Calculated properties

La3Au8Ga3 (No. 12) by r2SCAN -> electrons per atom (filled shells, La 5d) 2.2, band centre from the Fermi level (filled shells, La 5d) -2.97 eV, electrons per atom (filled shells, La 4f) 0.2, band centre from the Fermi level (filled shells, La 4f) -2.40 eV, electrons per atom (filled shells, Au 5d) 9.6, band centre from the Fermi level (filled shells, Au 5d) -4.85 eV
FePd2Se2 (Ibam) by r2SCAN -> states at the Fermi level 0.47 per eV per atom
Ba4AuSi22 (Ama2) by r2SCAN -> theoretical band gap with spin-orbit coupling 0.00 eV
GdCo3O6 (No. 12) by r²SCAN+U -> energy of formation -1.86 eV per atom
Ca2UF8 (No. 139) by HSE06 -> sizes of the largest moments within atomic spheres (U) 1.72 μB
NbNi2Te3 (P21/m) by r²SCAN+rVV10 -> energy of formation -0.42 eV per atom
Tl3Mg2Br7 (No. 65) by r²SCAN+rVV10 shifted to the HSE06 gap -> onset of direct absorption at 1 per μm 4.36 eV, theoretical onset above band gap 0.46 eV, onset of direct absorption at 10 per μm 4.74 eV, direct absorption at 589 nm 0.00 per μm, efficiency of an ideal solar cell 0.5 μm thick by direct absorption 0.0 %
TlCuThSe3 (No. 63) by HSE06 -> theoretical band gap 2.26 eV
Y9Mg5Ni4 (No. 123) by r2SCAN -> shear modulus 23.1 GPa, Young's modulus 60.6 GPa, Poisson ratio 0.31, density 4.40 g/cm³, hydrostatic bulk modulus 53.6 GPa, universal anisotropy index 0.65
Cu3TeS3Cl (No. 160) by r2SCAN -> bulk over shear modulus 3.45, longitudinal sound speed 4.23 km/s, transverse sound speed 1.94 km/s, mean sound speed 2.18 km/s, Debye temperature 239 K, minimum lattice thermal conductivity 0.61 W/(m K)
Hf2CuGa3 (No. 166) by r2SCAN -> states at Fermi level with spin-orbit coupling 0.52 per eV per atom
La2Ni4AgSi3 (No. 115) by r2SCAN -> field gradient Vzz (La) -5.91 ×10²¹ V/m², field gradient's asymmetry (La) 0.55, quadrupole coupling size (La) 29.5 MHz, highest NQR line (La) 6.11 MHz, field gradient Vzz (Ag) 9.49 ×10²¹ V/m², field gradient's asymmetry (Ag) 0.00
C12H14O4Zn (No. 9) by r²SCAN+rVV10 -> volume 8.4 Å³ per atom
Ca2NiAl3 (No. 194) by r2SCAN -> resistivity times mean free path along worst axis 27.8 ×10⁻¹⁶ Ω m²
La10Bi8O27 (P1) by r2SCAN -> hole mass (along a) 0.77 m_e
Sc2RuSn (No. 123) by r2SCAN -> energy of formation -0.65 eV per atom